Within HISS, V_Si near the SiO2/4H-SiC(11-20) interface (5.3 Å into the 4H-SiC from interface 1, at a site bonded to 4 C) (remark: one site in one model; one charge is only metastable; the same calculation in HSE06 missed its lab check) is found to have a transition level above valence band of 4H-SiC (-3/-4) of 3.77 eV.